Calculated properties

Q: What does DFT-r2SCAN give for La2MgRh3Sb4 (P-4m2)?
A: The volume-normalized absorption cross section of a small nanosphere in water (400–700 nm) is 16 μm²/μm³ and the volume-normalized absorption cross section of a small nanosphere in water (700–1350 nm) is 8.6 μm²/μm³.

Task: estimate the r2SCAN+rVV10 result for RbBaBiBr6 (P-31c).
Answer: calculated band gap 4.23 eV

Q: What does DFT-r2SCAN give for LiInSeS (I212121)?
A: The a-axis electron effective mass is 0.29 m_e, the electron effective mass along b is 0.30 m_e and the electron effective mass along c is 0.32 m_e.

Q: What does DFT-r2SCAN give for IrInSn3 (Pmma)?
A: The CIELAB lightness L* is 79, the a* is -1, the CIELAB b* is 3 and the chroma C* is 3.

Task: estimate the DFT-r2SCAN result for FeSi-type ruthenium monosilicide (P2_13).
Answer: bulk modulus B 223 GPa

Task: estimate the DFT-r2SCAN result for La2HfRh4Ge3 (P-4m2).
Answer: minimum rhodium–germanium bond distance d_min 2.49 Å, minimum hafnium–rhodium bond distance d_min 2.63 Å and minimum lanthanum–germanium bond distance d_min 3.23 Å

Q: What does r2SCAN shifted to the HSE06 gap give for Ba3YIrO6 (R-3c)?
A: The real part of the refractive index at 589 nm with the electric field perpendicular to c is 2.16 and the RI at 589 nm (along c) is 2.30.

Task: estimate the DFT-r2SCAN result for Mg2Ag3Ga (P2/m).
Answer: worst-axis ρ_0λ 13.9 ×10⁻¹⁶ Ω m²

Q: What does r2SCAN+U give for Ba2TiTaO6 (Immm)?
A: The number of electrons in occupied 2p states per O atom is 5.0 and the centre of gravity of the occupied O 2p states with respect to the top of the valence band is -4.48 eV.

Q: What does DFT-r2SCAN give for SmZrF7 (P21/c)?
A: The bulk modulus −V(∂P/∂V) is 44.9 GPa.

Task: estimate the r2SCAN+rVV10 result for C6H15ClN2S (P-1).
Answer: bulk modulus B 14 GPa

Task: estimate the DFT-r2SCAN result for the 193Ir Mössbauer effect in BaRuIrB2 (I-4m2).
Answer: Ir isomer shift δ (vs. Ir metal) 0.60 mm/s

Q: What does DFT-r2SCAN give for KAcCu2H6 (C2/c)?
A: The number of electrons in occupied 3d states per Cu atom is 9.7, the centre of gravity of the occupied Cu 3d states with respect to the top of the valence band is -2.41 eV, the number of electrons in occupied 1s states per H atom is 1.3 and the centre of gravity of the occupied H 1s states with respect to the top of the valence band is -3.61 eV.

Q: What does DFT-r2SCAN give for V3MoMn4 (Pmmm)?
A: The intensity reflection coefficient at 450 nm is 50 %, the intensity reflection coefficient at 550 nm is 48 %, the intensity reflection coefficient at 633 nm is 48 % and the intensity reflection coefficient at 650 nm is 48 %.

Q: What does r2SCAN shifted to the HSE06 gap give for Li4ZnN3H3 (Imm2)?
A: The n(0) is 1.91, the high-frequency dielectric constant ε_∞ is 3.63, the refractive index at 589 nm is 1.95, the birefringence Δn at long wavelengths is 0.097, the optical birefringence at 589 nm is 0.129 and the V-number is 25.

Task: estimate the DFT-r2SCAN result for FeSn2 (C2/m).
Answer: PDOS(E_F) of iron 3d orbitals per eV per atom of Fe 0.68, PDOS(E_F) of tin 5s orbitals per eV per atom of Sn 0.062 and PDOS(E_F) of tin 5p orbitals per eV per atom of Sn 0.34

Task: estimate the DFT-r2SCAN result for V2CoIr9 (P4/mmm).
Answer: modulus of rigidity 208 GPa, E 515 GPa, Poisson's coefficient ν 0.24, ρ 19 g cm⁻³, bulk modulus −V(∂P/∂V) 333 GPa and A_U 0.33

Q: What does r2SCAN+rVV10 give for KTaBr3Cl3 (R3m)?
A: The ΔE_hull is 30 meV atom⁻¹, the energy of cohesion is 3.76 eV per atom, the ρ is 3.65 g cm⁻³ and the energy of formation including the spin-orbit interaction is -1.553 eV per atom.

Task: estimate the DFT-r2SCAN result for Li6Pt2Cu (R-3m).
Answer: NN Li–Li separation 2.43 Å and minimum platinum–copper bond distance d_min 2.52 Å

Q: What does r2SCAN+rVV10 give for YInTeS (R3m)?
A: The C11 is 65.3 GPa, the C12 is 23.2 GPa, the C13 is 21.2 GPa, the C33 is 36.1 GPa, the C44 is 15.1 GPa and the C14 is -1.3 GPa.

Task: estimate the r2SCAN+U result for MgVO3 (Cmcm).
Answer: number of electrons in occupied 3d states per V atom 3.0, centre of gravity of the occupied V 3d states with respect to the top of the valence band -3.44 eV, number of electrons in occupied 2p states per O atom 5.1 and centre of gravity of the occupied O 2p states with respect to the top of the valence band -3.88 eV

Task: estimate the DFT-r2SCAN result for ScPd6Sn2 (C2/m).
Answer: calculated band gap 0.00 eV

Q: What does DFT-r2SCAN give for Ba3AuZn (P2_1/m)?
A: The C44 is 9.2 GPa, the C55 is 9.7 GPa, the C66 is 7.3 GPa, the C15 is 2.5 GPa, the C25 is 1.4 GPa and the C35 is -2.8 GPa.

Q: What does DFT-r2SCAN give for Sc4SiTe2Se (P2/m)?
A: The worst-axis ρ_0λ is 36.5 ×10⁻¹⁶ Ω m².